[r²SCAN] ordered NbZr₀.₅Ti₀.₅N₂ (P3m1): ρ(300 K) = 67 μΩ-cm
[r²SCAN] Ti₃Ru (Cmcm): ρ(300 K) = 36 μΩ-cm